formula, space group, system, theory, IP [eV]
BaAgF5 (100) surface, "P-1, triclinic", thickness t = 8.3 Å, vdW-DF2, 7.17